| crystal | symmetry | case | functional | remark | result |
|---|---|---|---|---|---|
| clean c-TaN(100) with a distorted structure | - | surface Ta atom (bonded to 4 N, and to O of the adsorbate; 0.1 Å below the adsorbate-free surface's top heavy atom) beside adsorbed atomic O, adsorbed at a surface density of 0.65 × 10¹⁴ per cm² | r2SCAN ΔSCF on r2SCAN+rVV10 geometries | its lab check passed, but had no case like this; the thin slab distorts; the surface is metastable, as it has a lower form; a lower magnetic state wasn't used; the slab is probably too thin, so it may be 0.4 eV off; a bond of the surface opens | Ta 4f7/2 chemical shift referenced to the substrate's own Ta 4f7/2 line 0.17 eV; initial-state term of ΔE_B(Ta 4f7/2) relative to the substrate line -0.18 eV; final-state term of ΔE_B(Ta 4f7/2) relative to the substrate peak 0.35 eV |
| alpha-AlF3 | R-3c | S on F's site, with the pure elements as reservoirs | HSE06 | an unsure finite-size correction; not checked against measurements | formation energy (charge +5, Fermi level at VBM) -4.88 eV |
| bare (-111)-oriented monoclinic ZrO2 surface | - | ordered monolayer of the sulfonic acid C4H10O3S (R-SO3H → RSO3* + H*, R = butyl, H* on a surface anion), 2.25 × 10¹⁴ molecules/cm², 1 per cell | rev-vdW-DF2 | this kind of calculation missed its lab check | monolayer thickness (top atom of the uncoated surface to top atom of the molecules, excluding H) 3.3 Å |
| the reaction W(cyclo[CCHCHCHCHCH])(C6H6)* → W(C6H6)* + cyclo[CCHCHCHCHCH]* on W(110) | - | - | optB88-vdW//rev-vdW-DF2 | this method puts whole depositions too far uphill; an adsorbate's ring lies on the surface, and has nearly left its metal | reaction energy E_rxn, non-interacting separate adsorbates 0.33 eV |
| NiSi (nickel monosilicide) | Pnma, #62 | I hopping between interstitial positions, ground state I on a Si site with the Si kicked out, highest saddle point for migration along [010], I coordinated by 5 Ni and 4 Si, host Ni and Si displaced from lattice sites | r²SCAN | - | d_min(I-Ni) 2.34 Å; d_min(I-Si) 2.62 Å; I offset from the closest perfect-lattice Si position (a vacancy) 0.72 Å; separation between the iodine atom and the closest vacant nickel lattice site 1.6 Å |
| amorphous 3:1:1 indium-gallium-zinc oxide | - | In atom (bonded to 6 O; 3.61 Å from the defect) at an O vacancy (charge +2; the missing O was bonded to 4 In; nearest metals In at 2.2 Å, In at 2.6 Å, In at 2.7 Å, In at 3.1 Å and In at 3.6 Å) | r²SCAN | such values missed their lab check, which had only other elements; a learned potential made the glass | C_Q(¹¹⁵In) 149 MHz; electric field gradient asymmetry parameter 0.67 |
| second transition state in the aqueous cleavage of the Sn-O bond of Sn(CH3)(OH)2-OSn(OH)2CH3 (a cluster model of a tin-oxo resist) by oxalic acid | - | 3 further explicit waters, etchant at 1 mol/L, a path on which the metal first binds the new group; at this point: Sn-O forms | ωB97M-V/SMD//B3LYP-D4 | the vibrations don't confirm a saddle | Wiberg bond index of the Sn–O bond to the leaving group 0.48; leaving-oxygen IAO charge -0.83 e |
| MoF6* → MoF5* + F* on Mo(110) precovered with 10.7 O/nm² | - | A = 1.12 nm² | rev-vdW-DF2 | the layer has a lower arrangement that the search missed; the layer rearranges into a higher form than its reference, and a lower one may exist | Mo-F bond length in the transition state (breaking bond) 2.82 Å; absolute value of the transition-state imaginary frequency, frozen slab 49 1/cm; net Bader charge on the adsorbate in the activated complex -1.16 e; zero-point energy correction to the forward activation energy -0.01 eV |
| the reaction Ni(PF3)2* → Ni(PF3)* + PF3* on Al-terminated Ni2Al3(10-11) | - | - | RPBE//rev-vdW-DF2 | - | E_a from the adsorbed reactant 1.17 eV |
| the reaction HCOOH* → CHOH* + O* on Ru(0001) precovered with 4.9 C2H5 per nm² | - | 1.02 nm² cell | optB88-vdW//rev-vdW-DF2 | not checked against measurements; the layer rearranges into a higher form than its reference, and a lower one may exist; an adsorbed state may be short-lived; the layer has a lower arrangement that the search missed; the search may have missed a lower arrangement of the layer | reaction energy E_rxn, non-interacting separate adsorbates -0.43 eV |
| WC (tungsten carbide) | P-6m2, #187 | helium trapped by the carbon vacancy | r2SCAN+rVV10 on rescaled r2SCAN geometries | not checked against measurements | log₁₀ c_v for 50% He trapping at 100 °C (c_v in vacancies per host atom) -20.6; log₁₀ c_v for 50% He trapping at 400 °C (c_v in vacancies per host atom) -12.0; log₁₀ c_v for 50% He trapping at 800 °C (c_v in vacancies per host atom) -8.1 |
| amorphous SiO_x network with stoichiometry x = 1.75 (represented by Si40O70) | - | reaction Si-O + HCl → Si-Cl + H-O of one molecule with one Si-O bond, pristine network before the molecule arrives, at one representative 1.62 Å bond from the attacked Si in its SiO4 unit to the leaving O, which bridges 2 Si at 127° | r2SCAN+rVV10 | the glass is a bond-switching model | Bader effective charge of the Si being attacked 3.26 e; Bader charge of the leaving oxygen -1.63 e |